Simulation summary

## Hf4CrN5 (space group #166)
PET-OMat-S (machine-learned potential) results
bulk modulus: 248 GPa

## NiSnCl6 (space group R-3)
PBEsol+SOC results
theoretical band gap: 0.83 eV

## TiMoCN (space group #123)
r2SCAN results
remark: without LO-TO splitting
top optical phonon: 564 cm-1

## CaGa4O7 (space group #15), +2.4% axial strain in the [100] direction
r2SCAN results
remark: doubtful
hole mass (harmonic mean over directions): 1.769 m_e

## Sc2GeTe (space group #194)
HSE06 results
theoretical band gap: 0.00 eV

## KCd2Mg2As3 (space group #166)
MACE-MPA-0 (machine-learned potential) results
lowest optical phonon at the zone centre (negative if imaginary): 48.56 cm⁻¹

## Sr2CoGe (space group R3m)
HSE06 results
energy of formation: -0.02 eV/atom

## NbCr2B4 (space group #71)
PBEsol results
energy of formation: -0.62 eV/atom

## GaBN2 (space group #39), using the AlBN2 cell parameters
rev-vdW-DF2 results
mean electron mass: 0.71 m_e

## HfZr2S2Se4 (space group P3m1)
r2SCAN+D3(BJ) results
mean electron mass: 0.55 m_e

## MnCo2InN (space group #123), +0.8% axial strain in the [001] direction
PBEsol+DMFT results
largest lasting moment of a d shell in the paramagnet: 2.727 μB
largest instantaneous moment of a d shell: 3.076 μB

## Hf2SiGeO8 (space group #119)
PBEsol results
onset of strong absorption (10 per μm): 5.638 eV
reflectance at 589 nm: 12.43 %
refractive index at 589 nm: 2.089
extinction coefficient at 589 nm: 0.000
refractive index at 193 nm: 2.753
extinction coefficient at 193 nm: 1.092

## MgYAg2 (space group #194), using the MgYCu2 cell parameters
SOGGA11 results
density of states within about 0.2 eV of the Fermi level: 0.666 states/eV per atom

## C4N5Te3 (space group P-1), at 4.5 GPa
rVV10 results
density of states within about 0.4 eV of the Fermi level: 0.207 states/eV per atom

## Be2Zn3S5 (space group #160), under 2.5 GPa pressure
r2SCAN results
lattice constant a: 3.630 Å
lattice constant c: 44.80 Å
density: 3.649 g/cm³
mean distance to the nearest neighbour: 2.187 Å
shortest distance from Zn to its first shell of neighbours: 2.270 Å
longest distance from Zn to its first shell of neighbours: 2.300 Å

## Pb2CdSnS4 (space group #166)
HSE06 results
mean electron mass: 0.19 m_e